First-principles data

Compound & Symmetry & Theory & Remark & Heat of formation [eV/atom] \\
\hline
tetragonal Fe2Pt3Pd3 & P-4m2 & DFT (r2SCAN) & doubtful: it includes the strain energy of another functional's geometry & -0.2 \\
orthorhombic CuPS2 & Pnma & MACE-MPA-0 (machine-learned potential) & doubtful: it includes the strain energy of another functional's geometry & -0.1 \\
CdI2-type HfSe2 & - & DFT (r2SCAN) & doubtful: it includes the strain energy of another functional's geometry & -1.5 \\
tetragonal CoNiB2 & P4/mmm & DFT (LDA) & - & -0.1 \\
orthorhombic CoNiGeSi & Pmn21 & WC & doubtful: it includes the strain energy of another functional's geometry & -0.4 \\
trigonal ordered KPbP0.5Sb0.5 & P3m1 & PET-MAD-S 1.6 (machine-learned potential) & - & -0.4 \\
In6Al2P7As & P3m1 & PBEsol+D3(BJ) & doubtful: it includes the strain energy of another functional's geometry & -0.2 \\
orthorhombic Fe3NiB4 & Imm2 & DFT (PBEsol) & - & -0.4 \\
KCuAgI3 & Pmm2 & DFT (PBE) & - & -0.7 \\
tetragonal Tl2Na2PBr & P4mm & DFT (PBE) & - & -0.5 \\
cubic Sr2HfLaO6 & Fm-3m & DFT (LDA) & - & -3.2 \\
In5P4As & Cm & WC & doubtful: it includes the strain energy of another functional's geometry & -0.2 \\
hexagonal Lu3Ni11C4 & P6/mmm & DFT (PBE) & - & -0.2 \\
bulk Janus 3R-MoSSe & - & DFT (LDA) & doubtful: it includes the strain energy of another functional's geometry & -0.9 \\
monoclinic WTi3Si4 & Pm & MACE-MPA-0 (machine-learned potential) & - & -0.6 \\
Al9PtNi2 & P4/mmm & DFT (PBE) & - & -0.3 \\